Calculated properties

compound; symmetry; method; remark; formation energy per atom [eV atom⁻¹]
Cr2CuAgSbS6; C2; GGA-PBEsol; -; -0.40
TmIn3; Pm-3m; PET-OMat-S (machine-learned potential); -; -0.37
BaMg2Ag4Zn; R-3m; HSE; doubtful: it includes the strain energy of another functional's geometry; -0.14
C₇Mo₅W₂; P6̄m2; r²SCAN; -; -0.22